Task: estimate the LAK with a full core hole on r²SCAN geometries result for an O atom (neighbours Zn at 1.96 Å (which has 5 O), Zn at 1.99 Å (4 O), Zn at 2.00 Å (4 O), In at 2.21 Å (6 O)) in amorphous InGaZnO4 (cooled at 3 K/ps) (defect-free, quenched sample 6, 1 eV broadening, energy scale calibrated to ZnO's measured peak) (remark: such values missed their lab check; a learned potential made the glass).
Answer: O K-edge onset energy (σ = 0.25 Mb) 531.62 eV, O K-edge XAS centroid (528–548 eV) 538.55 eV, oxygen K-edge absorption peak energy (1st of 4 peaks) 533.9 eV, E_peak (O K-edge XAS, 2nd of 4 peaks) 537.3 eV, O K-edge XANES peak position (peak 3 of 4) 539.4 eV and O K-edge XANES peak energy (peak 4 of 4) 542.7 eV

Task: estimate the DD-RSH-CAM result for an Ag interstitial in FeSi-type RuSi (remark: an unsure finite-size correction; a lower state may be missing; spin-orbit coupling matters here, and is left out; less sure for a partly filled d or f shell; a charge may not be stable; this method missed its lab check).
Answer: (0/-) CTL above the VBM 0.28 eV and (0/-) CTL below the CBM 0.19 eV

Task: estimate the rev-vdW-DF2 result for an ordered monolayer of the carboxylic acid C12H25NO2 (R-COOH → RCOO* + H*, R = 11-aminoundecyl, H* on a surface anion) on bare rutile SnO2(110) (4.66 molecules per nm², 2 per cell) (remark: this kind of calculation missed its lab check; sensitive to the slab's thickness; such tilts were far too large; not every molecule is bonded to the surface; protons moved, so the layer isn't quite the equation's product).
Answer: average angle between the molecular tails and the surface normal 38.5 °

Q: What does r²SCAN+rVV10 give for Ga-doped m-Hf0.25Zr0.75O2 (P21/c), 12.5 cat% Ga, with 3.12% compensating O vacancies (stress-free, one quasi-random Zr21Hf7Ga4O62 cell) (remark: not checked against measurements)?
A: The short lattice constant of the pseudocubic cell is 5.108 angstrom, the length of the middle pseudocubic axis is 5.158 angstrom and the pseudocubic long-axis length is 5.299 angstrom.